Simulation summary

| Compound | System | Functional | Remark | Result |
|---|---|---|---|---|
| a-GaZnO (Ga:Zn = 1:2) | O atom (bonded to 4 Zn; 2.88 Å from the defect) at an O vacancy with one H 3.9 Å away (charge -1; as H on metal; the missing O was bonded to 4 Zn; the metals nearest to the vacant site are Zn at 1.6 Å, Zn at 1.8 Å, Zn at 1.9 Å, Zn at 2.1 Å and Zn at 2.9 Å) | LAK on r2SCAN geometries | such values missed their lab check; a learned potential made the glass; it may ionize in a larger cell; metals trap two of the electrons, and in HSE06 such forms are almost never as stable as charge +1 | quadrupole coupling C_Q of ¹⁷O 2.05 MHz |
| (101) surface of α-cristobalite SiO2 with 4.9 Q³ silanols/nm² | gain peak (mostly the bend of OH bonded to Si; the higher in wavenumber of 2 such) in the infrared difference spectrum (after less before, reacting groups only, field normal to the surface, 20 cm-1 line width) of the step O-H* + SiMe3(NC4H8) → O-SiMe2(NC4H8)* + CH4, 1.6 nm² surface cell | r2SCAN+rVV10 | not checked against measurements; the product may have lower forms | infrared intensity gained (per cell, as that of one line of the same height) 29 km/mol |
| the reaction Ru(cyclo[CCHCHCHCHCH])* → Ru* + cyclo[CCHCHCHCHCH]* on Al/Ru-terminated RuAl(110) | - | RPBE//rev-vdW-DF2 | an adsorbate's ring lies on the surface, and has nearly left its metal; the saddle has no imaginary mode on a rigid slab | activation barrier from the adsorbed reactant 1.53 eV |
| atomic Al on a single HfS2 sheet (1T polytype, isolated adatom) | - | r2SCAN+rVV10 | may depend on the cell and k-mesh | distance to the nearest S atom (at the easiest hop's saddle) 2.54 Å; height above the clean surface's outermost atom (at the easiest hop's saddle) 1.79 Å; Bader charge (at the easiest hop's saddle) 0.94 e; magnitude of its Hirshfeld spin moment (at the easiest hop's saddle) 0.00 μB |